First-principles data

* HfO2(-111) (monoclinic, fluorinated surface, 18.3 F/nm²), ligand transfer F* + AlCl3 → Cl* + AlFCl2, which hands Cl to a top Hf atom (originally bonded to 5 F and 3 O), 1.31 nm² cell: r²SCAN+rVV10 (remark: not checked against measurements; the starting site has a lower form; the surface is metastable, as it has a lower form) adsorption energy before reaction (negative if bound) -1.42 eV
* gaseous VI4, name: vanadium tetraiodide: PBE0-D3(BJ)//ωB97X-D3(BJ) (remark: not checked against measurements) adiabatic electron affinity 4.10 eV
* gaseous Pb(OH): PBE0-D3(BJ) Pb-O distance (centre to ligand) 2.089 Å, intrinsic atomic orbital charge on the central Pb 0.48 e, Bader charge on the central Pb 0.61 e
* reaction cyclo[C(C(C)2)CHCHC(CH2)CHCH]* → cyclo[C(CC)CHCHC(CH2)CHCH]* + C* on Ru(0001): harmonic transition-state theory on r²SCAN+rVV10//rev-vdW-DF2 (remark: the same calculation in rev-vdW-DF2 missed its lab check on barriers) log10 of the forward rate constant in s⁻¹ (200 °C) 2.7, log10 of the forward rate constant in s⁻¹ (300 °C) 4.6, log10 of the forward rate constant in s⁻¹ (400 °C) 5.9, log10 of the backward rate constant in s⁻¹ (300 °C, per site at unit coverages) 2.3